Calculated properties

| Formula | Space group | System | Functional | Remark | Phononic thermal conductivity κ$_{ph}$ parallel to the crystallographic b axis at 300 K from the BTE with a machine learning potential (MLP) [W/m·K] | MLIP-based BTE lattice thermal conductivity along c at 300 K [W/m·K] |
|---|---|---|---|---|---|---|
| Nb$_{2}$V$_{10}$Au$_{3}$Hg | Pmmm | temperature: 300 | Boltzmann equation in PET-OMat, on a structure that the potential relaxed and DFT didn't | without scattering by electrons or spins; metallic, and in good metals electrons carry most of the heat; the lattice part leaves out scattering by electrons, so may be too high | 8.26 | 8.91 |
| LuVGe | I4/mmm | temperature: 300 | Boltzmann equation in PET-OMat, on a structure that the potential relaxed and DFT didn't | without scattering by electrons or spins; metallic, and in good metals electrons carry most of the heat; the lattice part leaves out scattering by electrons, so may be too high | 6.37 | 4.55 |